{"compound": "ordered CoSi₀.₇₅Ge₁.₂₅", "space_group": "P4̄3m", "method": "GGA-PBEsol", "formation energy from the elements [eV atom⁻¹]": -0.32}
{"compound": "Ti3P4", "space_group": "Pnma", "method": "r²SCAN", "formation energy from the elements [eV atom⁻¹]": -0.96}
{"compound": "Au₂Tl₂I₃Br₅", "space_group": "P1", "method": "rVV10", "formation energy from the elements [eV atom⁻¹]": -0.63}
{"compound": "Ba₂Ca₂Sb₂O", "space_group": "I4/mmm", "method": "SCAN", "formation energy from the elements [eV atom⁻¹]": -1.85}
{"compound": "KS₈", "space_group": "I4̄m2", "method": "r²SCAN", "formation energy from the elements [eV atom⁻¹]": -0.17}
{"compound": "ZrNb₂CN₂", "space_group": "I4/mmm", "method": "HSE", "formation energy from the elements [eV atom⁻¹]": -1.08}
{"compound": "Sr₃PbO₄", "space_group": "Amm2", "method": "r2SCAN+rVV10", "formation energy from the elements [eV atom⁻¹]": -2.59}
{"compound": "Pb₇Se₆Te", "space_group": "R3m", "method": "DFT-LDA", "remark": "doubtful: it includes the strain energy of another functional's geometry", "formation energy from the elements [eV atom⁻¹]": -0.23}
{"compound": "KLaSnF₆", "space_group": "P3", "method": "HSE", "formation energy from the elements [eV atom⁻¹]": -3.32}
{"compound": "ordered Ge₀.₆₂₅Si₀.₃₇₅", "space_group": "Amm2", "method": "DFT-LDA", "formation energy from the elements [eV atom⁻¹]": 0.01}
{"compound": "Pb4CdS4Se", "space_group": "R3m", "method": "HSE", "formation energy from the elements [eV atom⁻¹]": -0.58}
{"compound": "Ni₂GeO₄", "space_group": "Fd3̄m", "method": "mBEEF", "remark": "doubtful: it includes the strain energy of another functional's geometry", "formation energy from the elements [eV atom⁻¹]": -1.56}
{"compound": "MgCdZn₃S₅", "space_group": "R3m", "method": "MACE-MPA-0 (machine-learned potential)", "formation energy from the elements [eV atom⁻¹]": -0.88}
{"compound": "SrCaPt₂Ge₂Si₄", "space_group": "Amm2", "method": "HSE", "formation energy from the elements [eV atom⁻¹]": -0.66}
{"compound": "SnVSe₂Te₂", "space_group": "P3m1", "method": "GGA-PBEsol", "remark": "doubtful: it includes the strain energy of another functional's geometry", "formation energy from the elements [eV atom⁻¹]": -0.21}
{"compound": "TaW₅Nb₂", "space_group": "I4/mmm", "method": "GGA-PBEsol", "formation energy from the elements [eV atom⁻¹]": -0.08}